Computed values

Formula	System	Theory	Remark	net atomic charge on the attacked S (Bader) [e]	Atoms-in-molecules (AIM) net charge of the leaving sulfur [e]	Atoms-in-molecules (AIM) net charge of the molecule's bromine [e]	net Bader charge on the transferring H [e]
amorphous phase of GeS₂	reaction S-S + HBr → S-Br + H-S of one molecule with one S-S bond, at one 2.06 Å bond picked as typical, with the attacked S bonded to 1 S and 1 Ge, and the leaving S to 1 S and 1 Ge at an angle of 94° to the bond, at the transition state	r²SCAN+rVV10	a learned potential made the glass	-0.12	-0.01	-0.52	0.07